- BiSc$_{3}$O$_{6}$ (R3, #146): SevenNet-0+D3(BJ) (machine-learned potential) bulk modulus 145 GPa